DFT results

At the DFT (PBEsol) level, Zr2Nb2CN3 (Cmmm) shows an E_f of -1.4 eV per atom.

According to AM05, La4NiPt3Zn2 (Cm) (remark: doubtful: it includes the strain energy of another functional's geometry) has an E_f of -0.8 eV per atom.

At the SCAN+rVV10 level, TaMoS3Te (P3m1) shows an E_f of -0.9 eV per atom.

At the BLYP level, Ba2Sr2Mg4Si3Ge (I4mm) (remark: doubtful: it includes the strain energy of another functional's geometry) shows an E_f of -0.5 eV per atom.

According to r2SCAN meta-GGA, K3AuO (Pm-3m) has an E_f of -0.8 eV per atom.

According to DFT (PBEsol), beta-TaNO (P2_1/c) (remark: doubtful: two programs disagree under PBEsol) has an E_f of -2.0 eV per atom.

At the SCAN+rVV10 level, Ca4Cd2SbAsBi2 (Cm) (remark: doubtful: it includes the strain energy of another functional's geometry) shows an E_f of -0.9 eV per atom.

According to rSCAN, BeAg2PbO4 (I-4) (remark: doubtful: it includes the strain energy of another functional's geometry) has an E_f of -1.1 eV per atom.